Within r²SCAN on r²SCAN+rVV10 geometries, a C atom (in C9H24HfN3; bonded to 3 H and C; one of 3 alike) of the adsorbed product of the step O-H* + Hf(NEtMe)4 → O-Hf(NEtMe)3* + HNEtMe on hydroxylated α-Al₂O₃ (0001) facet with bridge-bonded OH at a surface concentration of 15.3/nm² (at a coverage of 0.73/nm²) (remark: the product may have lower forms) is found to have a range of initial-state C 1s core-level shifts among like atoms (max − min) of 0.11 eV.